Computed values

| Crystal | Symmetry | System | Method | Result | experiment |
|---|---|---|---|---|---|
| tungsten telluride (WTe2) | P-6m2, #187 | - | DFT-LDA | calculated minimum direct energy gap 1.006 eV | - |
| Si2H7NS | Cc, #9 | - | r2SCAN+rVV10+SOC | calculated minimum direct energy gap 3.296 eV | - |
| As2SSe2 | R-3m, #166 | +2.4% uniaxial strain along [11-20], other dimensions held | LAK | calculated minimum direct energy gap 0.766 eV | - |
| CaCu2O2 | I41/amd, #141 | - | PBEsol+D3(BJ) | calculated minimum direct energy gap 1.459 eV | - |
| CsKTeSe | P3m1, #156 | on the lattice of CsRbTeSe | DFT (PBEsol) | calculated minimum direct energy gap 1.007 eV | - |
| vacancy-ordered double perovskite Rb2SeBr6 | Fm-3m, #225 | at 8 GPa | HSE06 hybrid DFT | calculated minimum direct energy gap 2.487 eV; mh* (harmonic average over directions) 0.916 mₑ | - |
| Rb3RhClF5 | Cm, #8 | - | DFT-LDA | calculated minimum direct energy gap 1.846 eV | - |
| CSe2 | P42/mnm | at 2 GPa | HSE06+D3 | calculated minimum direct energy gap 2.573 eV | - |
| Pb4H6Cl10Si4 | P-1, #2 | - | HSE06+D3(BJ) | calculated minimum direct energy gap 3.052 eV; mh* (harmonic average over directions) 5.151 mₑ | - |
| C7H6Cl4N2O2 | Cc, #9 | at 8 GPa | HSE06+D3 | calculated minimum direct energy gap 3.757 eV | - |
| Ga2B3N5 | Cm, #8 | - | evGW0@PBEsol | calculated minimum direct energy gap 5.113 eV | - |
| niobium(V) oxide (Nb2O5) | P-1, #2 | - | HSE06+D3 | calculated minimum direct energy gap 4.568 eV; mh* (harmonic average over directions) 1.001 mₑ | Nb2O5 (orthorhombic, Pbam): band gap 3.5 eV |
| ScZn3AlO6 | R3m | -1.5% biaxial strain in the (11-20) plane | SCAN+rVV10 | calculated minimum direct energy gap 2.503 eV | - |
| C6F8O4 | P-1 | +3% uniaxial strain along [100], other dimensions held | B3PW91 | calculated minimum direct energy gap 4.924 eV | - |
| TlTaF6 | R-3, #148 | - | DD-r2SCANH | calculated minimum direct energy gap 8.505 eV | - |
| PdP2 | Pa-3 | - | HSE03 | calculated minimum direct energy gap 0.950 eV | - |
| Be2Cd3SSe4 | I-4m2, #119 | on the lattice of Be2Zn3SSe4 | GW (G0W0 from r2SCAN) | calculated minimum direct energy gap 2.499 eV | - |
| Te2SeSO8 | Cm | -0.5% uniaxial strain along [010] | evGW0@r2SCAN | calculated minimum direct energy gap 5.003 eV | - |
| Cd2HgS3 | P3m1, #156 | - | HSE06 hybrid DFT | calculated minimum direct energy gap 1.053 eV | - |
| C4H10F4GeS2 | P21/c | at 3 GPa | MS0 | calculated minimum direct energy gap 5.245 eV | - |
| niobium oxide arsenate (NbAsO5) | P4/nmm, #129 | - | HSE06 hybrid DFT | calculated minimum direct energy gap 5.402 eV | - |
| Ba2InGaO5 | Cm | +1% biaxial strain in the (001) plane, other dimensions held | HSE06 hybrid DFT | calculated minimum direct energy gap 3.610 eV | - |
| C4H5BrN2O | P-1, #2 | -1% biaxial strain in the (001) plane | HSE06+D3 | calculated minimum direct energy gap 5.227 eV | - |
| Ga5InN6 | Pmm2, #25 | - | MGGAC | calculated minimum direct energy gap 1.670 eV | - |